DFT results

PBEsol ΔSCF on r2SCAN+rVV10 geometries gives an O atom (in C12H15HfO; bonded to H and Hf; accepting 2 H bonds from O) of the adsorbed product of the step O-Hf(MeCp)2(OMe)* + H2O → O-Hf(MeCp)2(OH)* + MeOH (earlier: Hf(MeCp)2Me(OMe) binds at O-H and loses Me as CH4) on silanol-terminated SiO2 (α-cristobalite, (101) face) with 4.9 single ≡Si–OH sites per nm² (coverage 0.61 per nm²) (remark: its lab check passed, but had no case like this; the product may have lower forms) an O 1s binding energy (referenced to the vacuum level of the adsorbate-free surface, calibrated to one measured line) of 537.53 eV and an O 1s chemical shift referenced to the substrate's own O 1s line of -0.42 eV.